Simulation summary

A carbon dopant on a silicon site complexed with sodium in an interstitial position in quartz (silicon(IV) oxide) [P3_221] (charge 0, C1 symmetry, local vibrational mode: the highest of 2, mainly a stretch of O-C) was studied in r²SCAN, where its mode kinetic energy fraction on O at 1.32 Å from the defect's C equals 0.45, its fractional contribution of the defect's carbon atom to the kinetic energy of the mode equals 0.41 and its polar angle θ of the displacement relative to c (defect C) equals 67 degrees.
The reaction N-H* + GaMe3 → N-GaMe2* + CH4 (first ligand exchange) on β-Si3N4(0001) with 6.0 NH2 and 6.0 NH per nm² (1.50 nm² cell) was studied in transition-state theory on r2SCAN+rVV10 (remark: this method missed its lab check on barriers), where its log10 of the gas-surface reaction rate in s⁻¹ per free site at a reactant gas pressure of 1 Torr and 100 °C equals -4.6, its log10 of the gas-surface reaction rate in s⁻¹ per free site at a reactant gas pressure of 1 Torr and 200 °C equals -3.8, its log10 of the gas-surface reaction rate in s⁻¹ per free site at a reactant gas pressure of 1 Torr and 300 °C equals -3.3, its log10 of the gas-surface reaction rate in s⁻¹ per free site at a reactant gas pressure of 1 Torr and 400 °C equals -2.9, its log10 of the surface reaction rate constant in s⁻¹, starting from the adsorbed state, at 100 °C equals -4.4 and its log10 of the surface reaction rate constant in s⁻¹, starting from the adsorbed state, at 200 °C equals -0.8.
An In atom (bonded to 6 O; 3.77 Å from the defect) at an O vacancy (charge 0; the missing O was bonded to 2 In and 1 Ga; nearest metals In at 1.8 Å, In at 2.3 Å, Ga at 2.6 Å, Ga at 3.0 Å and Ga at 3.3 Å) in In-Ga-Zn oxide (amorphous, 3:2:1 metal atomic ratio) was studied in HSE06 on r2SCAN geometries (remark: such values missed their lab check, which had only other elements; a learned potential made the glass; it may ionize in a larger cell), where its ¹¹⁵In NMR quadrupolar coupling parameter C_Q equals -229 MHz.
The band of the rock of CH3 bonded to C (mixed with the rock of CH2 bonded to two C; rock of CH2 bonded to C and Si; the lower in wavenumber of 2 such; one mode per cell) at the reacting site after the step Si-H* + Si(nPr)(OMe)3 → Si-Si(nPr)(OMe)2* + MeOH on Si(100)-(2×1):H with one H bonded to each Si of every dimer (simulation cell of 1.2 nm²) was studied in GGA-PBEsol (remark: not checked against measurements; the product may have lower forms; rough, from few k-points), where its IIR per cell (in-plane, x + y) equals 16 km/mol.
An In atom (bonded to 4 O; to 5 O without the defect; 1.91 Å from the defect) at an O vacancy (charge 0; the missing O was bonded to 2 In and 1 Ga; nearest metals In at 1.9 Å, In at 1.9 Å, Ga at 3.0 Å, In at 3.1 Å and Ga at 3.5 Å) in InGaZnO4 (amorphous) was studied in r²SCAN (remark: such values missed their lab check, which had only other elements; a learned potential made the glass), where its ¹¹⁵In NMR quadrupolar coupling parameter C_Q equals 167 MHz and its asymmetry ηQ of the quadrupole coupling tensor equals 0.72.
An inhibitor layer of (diethylamino)trimethylsilane (bound by SiMe3(NEt2) → SiC7H18N* + ½ H2) on bare Cu(111) (1.48 nm² cell) was studied in RPBE//r2SCAN+rVV10 (remark: r2SCAN+rVV10 missed its lab check on layers' densities and losses; the full layer is unfavourable at 200 °C and 100 Pa; this layer may not form), where its mean reaction energy of the molecules added between 0.7 and 1.3 per nm² equals 2.07 eV and its mean reaction energy of the molecules added between 1.3 and 2 per nm² equals 2.28 eV.
Within r2SCAN+rVV10//rev-vdW-DF2, the reaction Mo(C6H6)* + O* → Mo* + cyclo[CH(O)CHCHCHCHCH]* on Mo(111) (remark: this method puts whole depositions too far uphill) is found to have a reaction energy with each species adsorbed separately of 1.61 eV.
Zr(NMe2)4 adsorbed on bare NiSi(010), in the setting Pnma, whose b is the shortest axis (coverage 0.44 per nm², intact) was studied in r2SCAN+rVV10 (remark: partly dissociated, with a bond stretched by over 18%; the thin slab distorts; the surface is metastable, as it has a lower form), where its shortest interfacial Zr-Si bond, adsorbate Zr to substrate Si equals 3.01 Å, its shortest interfacial Zr-Ni bond, adsorbate Zr to substrate Ni equals 2.98 Å, its shortest interfacial N-Si bond, adsorbate N to substrate Si equals 1.84 Å, its largest change in Zr-N bond length on adsorption equals 0.384 Å, its largest change in C-N bond length on adsorption equals 0.047 Å and its largest change in C-H bond length on adsorption equals -0.012 Å.
the gas-phase protolysis Cu(iPr-amd) + CH3OH → Cu(CH3O) + HiPr-amd (HiPr-amd: N,N'-diisopropylacetamidine, iPr-amd: N,N'-diisopropylacetamidinate) was studied in transition-state theory with Eckart tunneling on r2SCAN-D4//ωB97X-D3(BJ) (remark: the same calculation in ωB97M-V missed its lab check on rates; in ωB97M-V at 300 °C it's limited by the products' separation, so only an upper bound; overstated, as the saddle lies below the reactants; the pair may be trapped as a complex), where its log10 k at 100 °C (high-pressure limit, k in cm³ molecule⁻¹ s⁻¹) equals -16.5, its log10 k at 200 °C (high-pressure limit, k in cm³ molecule⁻¹ s⁻¹) equals -14.8, its log10 k at 300 °C (high-pressure limit, k in cm³ molecule⁻¹ s⁻¹) equals -13.6 and its log10 k at 400 °C (high-pressure limit, k in cm³ molecule⁻¹ s⁻¹) equals -12.9.
Within harmonic transition-state theory on optB88-vdW//rev-vdW-DF2, the reaction CHCCHC* → CHCCH* + C* on Ir(111) (remark: the same calculation in rev-vdW-DF2 missed its lab check on barriers) is found to have a base-10 logarithm of the forward reaction rate constant in s⁻¹ at 200 °C of -2.8, a base-10 logarithm of the forward reaction rate constant in s⁻¹ at 300 °C of 0.0, a base-10 logarithm of the forward reaction rate constant in s⁻¹ at 400 °C of 2.0 and a log₁₀(k_−1/s⁻¹), reverse step, per site with θ = 1 for each reacting adsorbate, T = 300 °C of 0.9.
an isolated pair of neutral Cl and Hf atoms (lowest electronic state found, relative to the separate atoms) was studied in scalar-relativistic MP2 (remark: not checked against measurements; lacks spin-orbit coupling, which matters here), where its pair interaction energy at an interatomic distance of 1 Å equals 127.5 eV, its pair interaction energy at an interatomic distance of 1.1 Å equals 82.21 eV, its pair interaction energy at an interatomic distance of 1.2 Å equals 53.49 eV, its pair interaction energy at an interatomic distance of 1.3 Å equals 33.63 eV, its pair interaction energy at an interatomic distance of 1.4 Å equals 20.45 eV and its pair interaction energy at an interatomic distance of 1.5 Å equals 11.56 eV.
Within transition-state theory on r2SCAN+rVV10, the reaction O-H* + Hf(NEtMe)4 → O-Hf(NEtMe)3* + HNEtMe (Hf(NEtMe)4 = tetrakis(ethylmethylamido)hafnium) at a full inhibitor layer of butanethiol (bound by BuSH + OH* → C4H9S* + H2O; 3.3 per nm²) on OH-terminated amorphous HfO2 (6.7 OH nm⁻²) (cell footprint 1.19 nm², gas pressure set to 10 Pa) (remark: not checked against measurements; from a constrained structure, not a true saddle; one patch of a glass that a learned potential made; with estimated vibrations) is found to have a log10(A / s⁻¹) for the reaction from the adsorbed state at 250 °C of 9.4 and a log10(k/s⁻¹) from the adsorbed state at 250 °C of -4.1.